Calculated properties

Ba4Sn11RuO16 (P1), (01-2) surface | r2SCAN meta-GGA | surface energy σ: 0.40 J/m^2
Pd₁₃S₂ (P1̄), (023)-oriented surface | RPBE | surface energy σ: 0.78 J/m^2
CsCl-type ScZn, (211)-oriented surface | r2SCAN meta-GGA | surface energy σ: 1.56 J/m^2
ZrPd6Bi (Fm-3m), (110) surface | r2SCAN meta-GGA | surface energy σ: 1.40 J/m^2
Pb₁₅VS₄₈ (P1), (010)-oriented surface | r2SCAN+rVV10 | surface energy σ: 0.27 J/m^2
ordered SrZr₀.₂Ti₀.₈O₃ (R3̄m), (011̄2)-oriented surface | r2SCAN meta-GGA (remark: may be polar) | surface energy σ: 1.90 J/m^2
Cs₂₄Pr₇LuO₂₄ (Cm), (312̄)-oriented surface | r2SCAN meta-GGA | surface energy σ: 0.23 J/m^2
Mg12Cd4Te15Se (R3m), (32-51) surface | r2SCAN meta-GGA | surface energy σ: 0.52 J/m^2
Co₂B (I4/mcm), (321)-oriented surface | r2SCAN meta-GGA | surface energy σ: 2.79 J/m^2
Zr₂Mn₃Ir (R3̄m), (011̄2)-oriented surface | r2SCAN meta-GGA | surface energy σ: 2.14 J/m^2
ZnSnBiSb (R3m), (0001)-oriented surface | r2SCAN+rVV10 | surface energy σ: 0.39 J/m^2
marcasite-type OsP₂ (Pnnm), (110)-oriented surface | r2SCAN+rVV10 | surface energy σ: 2.39 J/m^2
Sr(N₃)₂ (Fddd), (021)-oriented surface | r2SCAN meta-GGA | surface energy σ: 0.32 J/m^2
Ce₂Ru₃Ir₃B₄ (P6/mmm), (101̄3)-oriented surface | r2SCAN meta-GGA | surface energy σ: 2.42 J/m^2
HfZrIr (Pnma), (210)-oriented surface | r2SCAN meta-GGA | surface energy σ: 1.97 J/m^2
Sc₂Ir₃Al (P3̄m1), (112̄0)-oriented surface | r2SCAN meta-GGA | surface energy σ: 2.15 J/m^2
Sm₄RhCu₃ (Pmm2), (001)-oriented surface, another cut of the same face | r2SCAN meta-GGA | surface energy σ: 0.94 J/m^2
BaPd₄B (Pnma), (101)-oriented surface | r2SCAN meta-GGA | surface energy σ: 1.14 J/m^2
face-centered cubic Co, (111)-oriented surface | r2SCAN meta-GGA | surface energy σ: 2.41 J/m^2 [measured: Co (Fm-3m): mean surface energy 2.282 J/m² (high temperature, near melting point)]
Na₂SiP₂ (Ibam), (010)-oriented surface | r2SCAN meta-GGA | surface energy σ: 0.34 J/m^2
Ti2PdN (P63/mmc), (10-10) surface | r2SCAN meta-GGA | surface energy σ: 1.84 J/m^2
dolomite-type BaSn(BO₃)₂, (0001)-oriented surface | r2SCAN meta-GGA | surface energy σ: 0.87 J/m^2
WC-type VN (P-6m2), (11-21) surface | DFT (PBEsol) | surface energy σ: 3.79 J/m^2
CoNi7Si8 (P-1), (1-10) surface, no spin | r2SCAN meta-GGA | surface energy σ: 1.95 J/m^2
Pd₁₅AgSn₄ (P4/mmm), (112)-oriented surface | r2SCAN meta-GGA | surface energy σ: 1.43 J/m^2
Sc₂In₂S (R3̄m), (101̄1)-oriented surface | r2SCAN meta-GGA | surface energy σ: 0.79 J/m^2
C-type Lu₂O₃, (111)-oriented surface | r2SCAN meta-GGA | surface energy σ: 1.17 J/m^2
Ti₃SiN₂ (P6₃/mmc), (202̄1)-oriented surface | DFT (PBEsol) | surface energy σ: 1.93 J/m^2
ordered Hg₀.₂Cd₀.₈O (I4/m), (310)-oriented surface | r2SCAN meta-GGA | surface energy σ: 0.62 J/m^2
double perovskite Ba₂MgWO₆ (Fm3̄m), (110)-oriented surface | r2SCAN meta-GGA | surface energy σ: 1.16 J/m^2
TaFeSi2 (Immm), (012) surface | r2SCAN meta-GGA | surface energy σ: 2.25 J/m^2
Au2GaBO4 (I-4), (114) surface | r2SCAN meta-GGA (remark: perhaps lowered by a distortion) | surface energy σ: 0.20 J/m^2